First-principles data

* YAG (yttrium aluminium garnet) (Ia-3d, cubic), Na at the Y position: HSE06 hybrid DFT (remark: the host's gap may be too narrow) (2+/+) CTL above the VBM 0.35 eV, (2+/+) CTL below the CBM 5.94 eV, (+/0) CTL above the VBM 0.76 eV, (+/0) CTL below the CBM 5.52 eV, (0/-) CTL above the VBM 1.09 eV, (0/-) CTL below the CBM 5.20 eV
* ordered AlSb0.125As0.875 (F-43m, cubic), Cu at the Al position, an ordered alloy, on the 16e site with 3 As + 1 Sb neighbours at a mean 2.49 Å: DD-RSH-CAM (remark: may be too deep; less sure for a partly filled d or f shell; this method missed its lab check) (-/2-) CTL above the VBM 1.31 eV, (-/2-) CTL below the CBM 0.48 eV